Computed values

DFT (r2SCAN) run on AuWTa2 (P4/nmm, tetragonal) finished: magnetization M = 0.00 μB per atom
r²SCAN+U run on Mo2O3 (Pbca, orthorhombic) finished: magnetization M = 0.00 μB per atom
DFT (r2SCAN) run on LiMgAlSi3As6 (P21) finished: magnetization M = 0.00 μB per atom
DFT (r2SCAN) run on Ir2InScSr3Ba3O12 (R32, rhombohedral) finished: magnetization M = 0.00 μB per atom
DFT (r2SCAN) run on BeV2Ta3Si3 (P6_3/mcm, hexagonal) finished: magnetization M = 0.00 μB per atom
hybrid DFT (HSE06) run on Li6O2Te (Pmmn, orthorhombic) finished: magnetization M = 0.00 μB per atom
DFT (r2SCAN) run on In4Pd5Ti (Cmmm, orthorhombic) (remark: the magnetic order is undecided) finished: magnetization M = 0.00 μB per atom
DFT (r2SCAN) run on Sc4Be6NaSi12O36 (P6/m, hexagonal) (remark: the magnetic order is undecided) finished: magnetization M = 0.02 μB per atom